Computed values

At the HSE level, the (111) surface plane of Rh3W (Pm-3m, #221) (slab thickness = 11.0 Å) shows a computed band gap of 0.0 eV.